Computed values

* amorphous SiO₂ surface carrying 4.1 × 10¹⁴ OH/cm², band of the skeletal bend at N bonded to two C and Hf (mixed with the skeletal bend at Hf bonded to two N and two O; one mode per cell) at the reacting site before the step O-H* + (O)2Hf(NEtMe)2* → (O)3Hf(NEtMe)* + HNEtMe (earlier: Hf(NEtMe)4 binds at O-H and loses NEtMe as HNEtMe, then the grafted group loses NEtMe as HNEtMe to another O-H), 1.5 nm² supercell: DFT-PBEsol (remark: such values missed their lab check in r2SCAN+rVV10; one small patch, and a learned potential made the glass) harmonic wavenumber 422 1/cm
* TaC in Fm-3m, Re on Ta's site: optB86b-vdW on r2SCAN geometries (remark: not checked against measurements) Re impurity formation energy, referenced to bulk Re and bulk Ta 2.86 eV
* m-zirconium(IV) oxide, Cl_O-Al_Zr, S = 1/2 center of charge -1 and roughly C1 symmetry, on the O site coordinated by 3 Zr at 2.09 Å on average: r2SCAN on HSE06 geometries total net spin on aluminum atoms 0.00 electrons, total net spin on chlorine atoms 0.01 electrons, total net spin on oxygen atoms 0.29 electrons, total net spin on zirconium atoms 0.70 electrons
* adsorbed SiI₃CH₃ splitting into adsorbed CH₃ and SiI₃ on tetragonal MoSi₂(110) with Mo/Si termination: rev-vdW-DF2 (remark: not checked against measurements) ΔE_rxn (species adsorbed separately) 0.31 eV
* gas-phase abstraction from RuH₂(PF₃)₄ by atomic hydrogen to form RuH(PF₃)₄ and H₂: ωB97M-V//ωB97X-D3(BJ) (remark: this method missed its lab check on transition metals' reaction enthalpies) reaction enthalpy ΔH_r (298 K) -105.9 kJ/mol, Δ_rG(100 °C, 1 bar) -113.5 kJ/mol, Δ_rG(200 °C, 1 bar) -115.6 kJ/mol, Δ_rG(300 °C, 1 bar) -117.5 kJ/mol, Δ_rG(400 °C, 1 bar) -119.4 kJ/mol
* bare Rh(111), band of the up-and-down vibration of H bonded to three Rh (4 modes per cell) at the reacting site after the step SiH3* → SiH2* + H* (earlier: SiH4 dissociates at its bond to H), 1.0 nm² cell: DFT-PBEsol (remark: such values missed their lab check in r2SCAN+rVV10; two H had left the Si atom beforehand, which the equation doesn't show; the product may have lower forms) intensity-weighted band centre (harmonic) 1171 1/cm
* the reaction Al(CH3CH(CH2)CH3)Br2* → AlBr2* + CH3CH(CH2)CH3* on Al-terminated D023-ZrAl3(110): RPBE//rev-vdW-DF2 E_a from the adsorbed reactant 0.44 eV, E_a,app (from the gas-phase reactant) -0.54 eV
* AlN (aluminium nitride), Ti_Al defect, charge 0, spin 1/2, about Cs symmetry, nucleus: N with 3 Al at 1.87 to 1.88 Å and 1 Ti at 2.06 Å, 2.06 Å from the atom with the most spin: DFT-HSE06 ¹⁴N A-tensor eigenvalue of smallest magnitude -0.73 MHz, ¹⁴N principal hyperfine coupling constant (middle by magnitude) -4.01 MHz, principal ¹⁴N hyperfine coupling constant of largest magnitude -4.45 MHz, core-polarization contribution to the ¹⁴N isotropic hyperfine coupling constant -0.27 MHz
* gaseous GeH3(NHMe), name: (methylamino)germane: binary-encounter-Bethe (BEB) theory on G0W0 levels//ωB97X-D3(BJ) (remark: not checked against measurements) energy of the electron-impact ionisation cross-section maximum 68 eV
* bare α-Al2O3(1-102), ordered monolayer of the alcohol C12H26O (R-OH → RO* + H*, R = dodecyl, H* on a surface anion), 4.11 molecules per nm², 1 per cell: optB88-vdW on rev-vdW-DF2 geometries (remark: not checked against measurements) reaction energy per molecule relative to the uncoated surface and gas-phase molecules (negative = favorable) -3.25 eV
* amorphous ternary oxide containing indium and zinc in a mole ratio of 1 to 1, O atom (neighbours Zn at 1.93 Å (which has 4 O), Zn at 2.04 Å (4 O), In at 2.21 Å (5 O), In at 2.47 Å (6 O); 2.46 Å from the defect) at an O vacancy (charge 0; the missing O was bonded to 2 In and 2 Zn; nearest metals Zn at 1.7 Å, In at 1.8 Å, In at 2.1 Å, Zn at 2.3 Å and Zn at 3.0 Å): r2SCAN with half a core hole (remark: such values missed their lab check; a learned potential made the glass) O K-edge absorption onset shift relative to the same atom without the defect -0.19 eV, O K-edge XANES centroid shift (same atom, with defect minus without) -0.28 eV
* bare Au(111), band of the antisymmetric deformation of CH3 bonded to Si (mixed with the umbrella of CH3 bonded to N; 7 modes per cell) at the reacting site after the step SiMe3(NMe2) → SiMe3* + NMe2*, 1.2 nm² cell: r2SCAN+rVV10 (remark: not checked against measurements; the real surface's full reconstruction is left out; the product may have lower forms) IR intensity per cell with the field normal to the surface 2.9 km/mol